formula & symmetry & case & method & formation energy [eV per atom] \\
\hline
LaSiO$_3$ & P2$_1$/c & non-spin-polarized & r²SCAN & -3.2 \\
Ga$_{16}$V$_2$O$_{29}$ & P321 & - & r2SCAN+rVV10 & -2.2 \\
Mn$_{11}$Co$_3$Au$_6$ & P4mm & - & r²SCAN & -0.2 \\
Co$_3$Ge$_2$Sb & P6/mmm & - & r²SCAN & -0.1 \\
Pd$_2$InSe & Fm-3m & - & r²SCAN & -0.2 \\
Pb$_2$Hf$_5$N$_4$ & P-6m2 & - & r²SCAN & -1.4 \\
Sr$_3$Hf$_2$O$_7$ & Ccce & - & r²SCAN & -3.5 \\
Mn$_2$ThU$_7$N$_{16}$ & P4mm & - & r²SCAN & -1.5 \\